{"compound": "decomposition step of surface-bound cyclic C(CH2CH)CH(O)CHCHCHCH to cyclic C(CHCH)CH(O)CHCHCHCH plus adsorbed H on Ru(10-11)", "method": "rev-vdW-DF2", "remark": "this method missed its lab check", "transition-state energy relative to the adsorbed reactant [eV]": 0.31}
{"compound": "reaction Mo(acac)* → Mo* + acac* on Mo(321)", "system": "acac: acetylacetonate", "method": "rev-vdW-DF2", "remark": "this method missed its lab check", "transition-state energy relative to the adsorbed reactant [eV]": 0.51}